## NbVO4 [Pmc21]
LDA results
magnetization M: 0.34 μ_B/atom